Computed values

According to r²SCAN, orthorhombic ordered YAs0.2P0.8 (space group Immm) has a theoretical bandgap energy of 0.00 eV.

At the r2SCAN+U+rVV10 level, monoclinic Fe2TlNaCl8 (space group C2/m) shows a thallium 6s occupation number per atom of 2.0, a centre of gravity of the occupied Tl 6s states with respect to the top of the valence band of -2.55 eV, a thallium 6p occupation number per atom of 0.6, an iron 3d occupation number per atom of 5.8, a centre of gravity of the occupied Fe 3d states with respect to the top of the valence band of -5.32 eV and a chlorine 3p occupation number per atom of 5.5.

At the r²SCAN level, orthorhombic NiNbP (space group Pnma) shows a bulk modulus K of 234 GPa.

According to r²SCAN, Eu2BiNbO6 (space group C2/m) has an avg. Bader charge (Eu) of 1.66 e, an avg. Bader charge (Bi) of 1.88 e, an avg. Bader charge (Nb) of 2.78 e and an avg. Bader charge (O) of -1.33 e.

At the r²SCAN level, the Mössbauer signal from 119Sn nuclei in tetragonal Sn3Pt4PdBa2 (space group P-4m2) shows a mean isomer shift δ with respect to CaSnO3 or SnO2 of 1.80 mm/s.

According to r2SCAN+rVV10, Sr3PdAs4 (space group Immm) has an arsenic electric field gradient (V_zz) of 25.0 ×10²¹ V/m², an electric field gradient asymmetry η at the arsenic nucleus of 0.70, an As quadrupolar coupling magnitude of 188 MHz and a position of the highest-frequency peak in the arsenic NQR spectrum of 101 MHz.

According to r2SCAN+U, monoclinic V4TiFeO12 (space group C2) has a magnetic moment per atom of 0.00 μB/atom.

According to r2SCAN+rVV10, monoclinic Ga2Cd3Cl8 (space group C2/m) has an energy above the hull (EAH) of 86 meV/atom, a crystal binding energy relative to isolated atoms of 2.77 eV/atom and a crystal density of 3.56 g/cm^3.

According to r2SCAN+rVV10 shifted to the HSE06 gap, orthorhombic CuRbS (space group Pnma) has a refractive index at 589 nm for light polarized along a of 1.85, a refractive index along the b axis at 589 nm of 2.28 and a refractive index at 589 nm for light polarized along c of 1.92.

According to r2SCAN+U, triclinic WVMg2O6 (space group P1) has an on-site magnetic moment m_V of 1.54 μB and an on-site magnetic moment m_W of 0.44 μB.

According to r²SCAN, tetragonal Zn5RhNi2Mg2 (space group P4/mbm) has an electronic density of states at the Fermi level N(E_F) of 0.35 per eV per atom.

At the r2SCAN+rVV10 level, monoclinic C8H5F2N3S (space group P21/c) shows a VB1–VB2 splitting of 0.00 eV.

At the r2SCAN+rVV10 shifted to the HSE06 gap level, monoclinic CeSrNa2Cl8 (space group P2/m) shows a refractive index at 589 nm for light polarized at 40° to a of 1.82, a refractive index at 41° from [001] at a wavelength of 589 nm of 1.85 and a refractive index along the b axis at 589 nm of 1.87.

According to r²SCAN, tetragonal ZnAu4Ba2Si3 (space group P-4m2) has an average atomic basin volume of barium from Bader analysis of 24.2 Å^3, an average atomic basin volume of gold from Bader analysis of 24.9 Å^3, an average atomic basin volume of zinc from Bader analysis of 14.7 Å^3 and an average atomic basin volume of silicon from Bader analysis of 17.4 Å^3.

At the r²SCAN level, Zr2CN (space group C2/c) shows a Zr–C nearest-neighbor distance of 2.31 Å and a Zr–N nearest-neighbor distance of 2.32 Å.

According to r²SCAN, Ca2MgWO6 (space group P21/c) has a heat of formation of -3.01 eV/atom.

According to r²SCAN, Ti3O3N2 (space group Cmcm) has an electron DOS effective mass of 1.6 m_0, a N_c at 300 K of 5.2e+19 cm^-3, a gap to the next-higher conduction band of 0.05 eV, an effective mass (holes) of 0.96 m_0, an effective hole mass for density of states calculations of 0.95 m_0 and an effective DOS N_v (T = 300 K) of 2.3e+19 cm^-3.

According to r2SCAN shifted to the HSE06 gap, cubic Pu3CdTl4O12 (space group Im-3m) has a coefficient of direct absorption for 589 nm light of 21 per μm and an ideal solar conversion efficiency of a 0.5 micron thick PV cell without phonon-assisted absorption of 21.9 %.

According to r²SCAN, Zr2Pd5Pt5 (space group C2/m) has an electronic density of states at the Fermi level N(E_F) of 0.58 per eV per atom.

According to r²SCAN, orthorhombic In2Cu9La3 (space group Immm) has a lanthanum 5d occupation number per atom of 2.5, a band center ε_5d − E_F of occupied La states of -2.43 eV, a lanthanum 4f occupation number per atom of 0.2, a band center ε_4f − E_F of occupied La states of -1.81 eV, a copper 3d occupation number per atom of 9.7 and a band center ε_3d − E_F of occupied Cu states of -3.04 eV.

At the r²SCAN level, Sr2PdGa5 (space group Cmcm) shows an avg. Bader charge (Sr) of 1.36 e, an avg. Bader charge (Pd) of -1.04 e and an avg. Bader charge (Ga) of -0.33 e.

At the r2SCAN shifted to the HSE06 gap level, monoclinic UK2O2Se2 (space group C2/m) shows a refractive index at 589 nm for light polarized at 21° to a of 2.00, a refractive index at 10° from [001] at a wavelength of 589 nm of 2.53 and a refractive index along the b axis at 589 nm of 2.96.

At the r2SCAN+rVV10 level, monoclinic ReK2I4Cl2 (space group C2/m) shows a heat of formation of -1.06 eV/atom.

According to r²SCAN, tetragonal ordered Sr0.5Ca0.5F2 (space group I41/amd) has a strontium electric field gradient (V_zz) of 1.32 ×10²¹ V/m², an electric field gradient asymmetry η at the strontium nucleus of 0.00, a Sr quadrupolar coupling magnitude of 9.76 MHz, a position of the highest-frequency peak in the strontium NQR spectrum of 1.63 MHz, a calcium electric field gradient (V_zz) of -0.33 ×10²¹ V/m² and an electric field gradient asymmetry η at the calcium nucleus of 0.00.

According to r2SCAN+rVV10, BaLa4S5 (space group C2/m) has an ε_2 at 3 eV excluding the intraband (Drude) term of 1.6 and an ε_2 at 5 eV excluding the intraband (Drude) term of 3.8.

At the r2SCAN+rVV10 level, monoclinic NdCl3·6H2O (space group P2/c) shows a modulus of rigidity (G) of 10.2 GPa, a Young's modulus of 27.2 GPa, a Poisson's ratio (μ) of 0.33, a crystal density of 2.42 g/cm^3, a bulk modulus −V(∂P/∂V) of 25.5 GPa and a Ranganathan–Ostoja-Starzewski anisotropy index of 0.54. Experimentally, it has a density of 2.3 g/cm³ (298 K).

According to r2SCAN+rVV10, triclinic Zn2(BO3)(OH)·H2O (space group P1) has an effective hole mass for density of states calculations of 4.6 m_0, an effective DOS N_v (T = 300 K) of 2.4e+20 cm^-3 and a VB1–VB2 splitting of 0.24 eV.

According to r²SCAN, trigonal Sn2AlBa2F11 (space group P32) has a mean atomic volume of 16.9 Å³ per atom.

According to r2SCAN+U, Sr3Mn2O6 (space group I4/mmm) has a magnetic moment per atom of 0.00 μB/atom.

According to r²SCAN, HfZr3Al8 (space group P3m1) has an average atomic basin volume of hafnium from Bader analysis of 18.0 Å^3, an average atomic basin volume of zirconium from Bader analysis of 17.2 Å^3 and an average atomic basin volume of aluminum from Bader analysis of 17.5 Å^3.

At the r2SCAN+rVV10 level, triclinic C12H24MgO2 (space group P-1) shows a hydrostatic pressure coefficient of the energy gap of 270 meV/GPa, a theoretical dE_g/d ln V of -3.44 eV, a theoretical logarithmic volume derivative of the minimum direct bandgap of -3.12 eV and a bulk modulus −V(∂P/∂V) of 12.7 GPa.

According to r²SCAN, monoclinic Rh7Sc3As4 (space group C2/m) has an ε_2 at 0.5 eV excluding the intraband (Drude) term of 48, an ε_2 at 0.75 eV excluding the intraband (Drude) term of 33, an ε_2 at 1 eV excluding the intraband (Drude) term of 32, an ε_2 at 1.25 eV excluding the intraband (Drude) term of 25, an ε_2 at 1.5 eV excluding the intraband (Drude) term of 24 and an ε_2 at 2 eV excluding the intraband (Drude) term of 24.